Simulation summary

A 2D sheet of zirconium nitride chloride (biaxially strained in plane by -2.4%) was studied in PBEsol, where its ionization energy equals 6.31 eV.

A 2D sheet of BiSbTe3 was studied in PBE, where its ionization energy equals 5.24 eV.

A 2D sheet of Bi3Sb3SeS2Te6 was studied in PBEsol (remark: doubtful), where its ionization energy equals 4.98 eV.

Within HSE06, a 2D sheet of ordered Hf0.5Ti0.5O3 (remark: doubtful) is found to have an ionization energy of 9.32 eV.